First-principles data

Q: What does r2SCAN with semicore states give for an O atom (bonded to 1 In, 1 Ga and 1 Zn at 1.79 to 2.06 Å) in non-crystalline InGaZnO4 formed by cooling at 270 kelvin per picosecond (no defects, quench #8) (remark: such values missed their lab check; a learned potential made the glass)?
A: The ¹⁷O quadrupolar coupling constant C_Q is 5.65 MHz.